Simulation summary

Compound & Case & Theory & Remark & Result \\
\hline
otherwise hydrogen-covered silicon (110) face & band of the umbrella of GeH3 bonded to Ge (mixed with the umbrella of GeH3 bonded to Si; one mode per cell) at the reacting site after the step Ge2H6(g) → GeH3* + GeH3* (at two bonded surface atoms (bare Si and bare Ge)), 1.3 nm² per periodic cell & DFT-PBEsol & the product may have lower forms & harmonic vibrational wavenumber ν̃ 725 cm^-1 \\
α-Al2O3(0001) (hydroxylated, bridging OH: 15.3 nm⁻²) & band of the Si-O stretch of O bonded to two Al and Si (one mode per cell) at the reacting site after the step O-H* + Si(nPr)Cl3 → O-Si(nPr)Cl2* + HCl, 1.4 nm² per periodic cell & rev-vdW-DF2 & such values missed their lab check in r2SCAN+rVV10; the product may have lower forms & harmonic vibrational wavenumber ν̃ 936 cm^-1 \\
GaAs(110), with one OH on each top Ga and one H on each top As & band of the O-H stretch of OH bonded to Ga (2 modes per cell) at the reacting site after the step O-H* + MoO2Cl2 → O-MoO2Cl* + HCl, 1.4 nm² cell & rev-vdW-DF2 & the product may have lower forms & intensity-weighted ⟨ν̃_harm⟩ 3653 cm^-1 \\
NH2/NH-terminated β-Si3N4(0001) (6.0 NH2 nm⁻², 6.0 NH nm⁻²) & band of the antisymmetric Si-N stretch of N bonded to Hf and two Si (one mode per cell) at the reacting site after the step N-HfCl2(NH2)* + NH3 → N-HfCl(NH2)2* + HCl (earlier: HfCl4 binds at N-H and loses Cl as HCl, then NH3 replaces the grafted group's Cl with NH2, releasing HCl), 1.5 nm² per periodic cell & rev-vdW-DF2 & such values missed their lab check in r2SCAN+rVV10; the product may have lower forms & harmonic vibrational wavenumber ν̃ 1050 cm^-1 \\